With r2SCAN on HSE06 geometries, we obtain for P on Si's site next to a vacancy of N in β-Si3N4 in P63/m (charge -1, spin 1/2, on the N site with 3 Si at a mean 1.74 Å, about C1 symmetry, nucleus: N with 3 Si at 1.72 to 1.81 Å, 3.3 Å from the atom with the most spin) (remark: this charge is never the stable one; in a test radical the isotropic part was over 25% off the all-electron value) an isotropic part of the nitrogen-14 hyperfine tensor of 33.4 MHz and a ¹⁴N anisotropic hyperfine constant b (A∥ = a + 2b) of 1.59 MHz.